* Sr2HfTiO6 (P4/mmm), (001) in-plane biaxial strain of +2%: PBEsol unit-cell parameter a 5.753 angstrom, c-axis length 3.982 angstrom, density ρ 6.270 g cm⁻³, ⟨dNN⟩ 2.158 angstrom, minimum first-shell coordination distance d_min of O 1.983 angstrom, distance from oxygen to the furthest atom in its first coordination sphere 2.085 angstrom
* SnSi3 (R3m): GW (G0W0 from PBE) calculated min. direct gap 0.933 eV
* Li2SnWO6 (R3): PBEsol+U calculated band-gap energy 2.5 eV
* Cr4Tl13Sb4 (I-4m2): PBE maximum site-projected spin moment 3.500 μB